cubic gallium(III) phosphide in F-43m, Cu_Ga substitutional defect at a 30° Shockley partial with P core, Burgers vector 1/6⟨112⟩, line along ⟨110⟩, glide plane (111), core structure: glide set, with its core atoms paired along the line, one defect per 15.4 Å of line / r²SCAN (remark: this method missed its lab check in Si; includes the potential of a charged line, which depends on the cell) / binding energy to the dislocation (positive if they attract, Fermi level 0.29 eV above the valence band) 0.88 eV / binding energy to the dislocation (positive if they attract, Fermi level 1 eV above the valence band) 0.70 eV
Si in Fd-3m, interstitial Ca at the perfect 60° dislocation, Burgers vector 1/2⟨110⟩, line along ⟨110⟩, glide plane (111), core structure: glide set, with a 5/7 ring and its core atoms paired along the line, one defect per 15.4 Å of line / dielectric-dependent r2SCAN hybrid on r2SCAN geometries (remark: the same calculation in r2SCAN missed its lab check) / binding energy to the dislocation (positive if they attract, charge +2) 2.93 eV
cubic aluminum arsenide in F-43m, O substituting for As at the As core of a 90° Shockley partial, Burgers vector 1/6⟨112⟩, line along ⟨110⟩, glide plane (111), core structure: glide set, with the double-period reconstruction, one defect per 16.1 Å of line / r²SCAN (remark: this method missed its lab check in Si; includes the potential of a charged line, which depends on the cell) / binding energy to the dislocation (positive if they attract, Fermi level 0.78 eV above the valence band) 2.43 eV / binding energy to the dislocation (positive if they attract, Fermi level 1.18 eV above the valence band) 3.44 eV
InP in F-43m, interstitial H at the In core of the perfect 60° dislocation, Burgers vector 1/2⟨110⟩, line along ⟨110⟩, glide plane (111), core structure: glide set, with a 5/7 ring and a single period, one defect per 16.7 Å of line / r²SCAN (remark: this method missed its lab check in Si; includes the potential of a charged line, which depends on the cell) / binding energy to the dislocation (positive if they attract, Fermi level 0.22 eV above the valence band) 0.48 eV / binding energy to the dislocation (positive if they attract, Fermi level 0.89 eV above the valence band) 1.12 eV